Within r2SCAN on r2SCAN+rVV10 geometries, a surface Ti atom (bonded to 5 N, and to F of the adsorbate; 0.2 Å above the adsorbate-free surface's top heavy atom) beside the adsorbed product of the step MoF6 → MoF5* + F* on bare TiN(100) (coverage 0.86 per nm²) (remark: the program warned about the relaxation's electronic state; may be in another magnetic state; the product may have lower forms) is found to have a net Bader charge of the titanium atom in the ground state of 2.05 e and a ground-state local spin moment of Ti of 0.00 μ_B.

Within r2SCAN on r2SCAN+rVV10 geometries, a surface Ti atom (bonded to H and 8 Si, and to B of the adsorbate; level with the adsorbate-free surface's top heavy atom) beside reacted B2H6 (rearranged) on bare C54-phase TiSi2(001) (surface coverage 0.64 nm⁻²) (remark: the thin slab distorts; the surface is metastable, as it has a lower form; other products may be lower) is found to have a net Bader charge of the titanium atom in the ground state of 1.29 e and a Bader atomic charge q(Ti) in the core-hole final state, hole charge counted of 0.89 e.

Within r2SCAN, a Ti atom (bonded to 5 N at 2.00 to 2.19 Å and 1 F at 2.21 Å; bonded to the added F; in the electrode's outer plane) at F on O's site (2.0 Å into the monoclinic HfO2(010) from the electrode's outer plane) in a stack of TiN(001)/monoclinic HfO2(010)/TiN(001) capacitor with excess oxygen (3.7 atoms/nm²) (remark: one small model of the interface) is found to have a ground-state net Bader charge on the titanium atom of 1.93 e.